{"compound": "Zr4AgSi4", "space_group": "C2/m", "method": "r²SCAN", "4d-projected local density of states at the Fermi level per eV per zirconium atom": 0.65, "4d-projected local density of states at the Fermi level per eV per silver atom": 0.087, "3p-projected local density of states at the Fermi level per eV per silicon atom": 0.099}
{"compound": "KMo2O2(PO4)(P2O7)", "space_group": "C2/c", "method": "r2SCAN+U shifted to the HSE06 gap", "RI (long-wavelength limit)": 1.76, "electronic dielectric constant": 3.09, "refractive index at 589 nm": 1.79, "birefringence in the long-wavelength limit": 0.103, "birefringence Δn at 589 nm": 0.109, "Abbe value": 30}
{"compound": "InGaF4", "space_group": "C2/c", "method": "r²SCAN", "mean atoms-in-molecules (AIM) charge on In [e]": 0.94, "mean atoms-in-molecules (AIM) charge on Ga [e]": 2.21, "mean atoms-in-molecules (AIM) charge on F [e]": -0.79}
{"compound": "BiScO4", "space_group": "P2/c", "method": "r²SCAN", "44 component of the elastic stiffness tensor in Voigt notation [GPa]": 59.9, "55 component of the elastic stiffness tensor in Voigt notation [GPa]": 84.0, "66 component of the elastic stiffness tensor in Voigt notation [GPa]": 99.4, "15 component of the elastic stiffness tensor in Voigt notation [GPa]": 7.8, "25 component of the elastic stiffness tensor in Voigt notation [GPa]": -7.1, "35 component of the elastic stiffness tensor in Voigt notation [GPa]": 16.9}
{"compound": "Cu3O2", "space_group": "R-3m", "method": "r²SCAN", "net spin moment [μ_B/atom]": 0.19}
{"compound": "CaCu3MnRu3O12", "space_group": "R-3", "system": "Mössbauer signal from 99Ru nuclei", "method": "r²SCAN", "ruthenium isomer shift referenced to metallic ruthenium [mm/s]": -0.22, "Mössbauer quadrupole coupling of ruthenium [mm/s]": 0.20, "electric field gradient (EFG) V_zz at ruthenium nuclei [×10²¹ V/m²]": 2.59, "EFG asymmetry parameter η at the Ru site": 0.79}
{"compound": "CsTlZnF4", "space_group": "P2_1/m", "method": "HSE06", "theoretical energy gap [eV]": 4.68}
{"compound": "Ba2TiIrO6", "space_group": "Fm-3m", "method": "r²SCAN", "G [GPa]": 98.6, "E-modulus [GPa]": 252, "negative ratio of transverse to axial strain": 0.28, "crystal density [g/cm³]": 7.91, "K [GPa]": 187, "universal anisotropic index": 0.00}